HSE06-D3(BJ)//r²SCAN+rVV10 run on low-cristobalite SiO2(101) carrying 4.9 single (Q³) SiOH groups per 100 Å², reaction O-Zr(NMe2)3* + H2 → O-ZrH(NMe2)2* + HNMe2 (co-reactant's ligand exchange; following O-H* + Zr(NMe2)4 → O-Zr(NMe2)3* + HNMe2; the grafted Zr is bonded to one O and one OH of the surface), in-plane supercell area of 1.63 nm² (remark: not checked against measurements; the starting surface has a lower form) finished: adsorption energy E_ads of the reactant (negative = exothermic) = -0.11 eV, reaction energy from separated reactants to separated products = 1.12 eV, ΔE from infinitely separated reactants to infinitely separated products for the best of the sites tested = 0.89 eV, reaction energy ΔEr before product desorption, referenced to the separated reactants = 0.20 eV, desorption energy of the gas-phase product = 0.92 eV